When tetragonal Y2AgBi4 (space group P-4m2, no. 115) is calculated with r2SCAN+rVV10, the C_abs/V of a small sphere in water (400–700 nm) is 16 μm²/μm³ and the C_abs/V of a small sphere in water (700–1350 nm) is 6.1 μm²/μm³.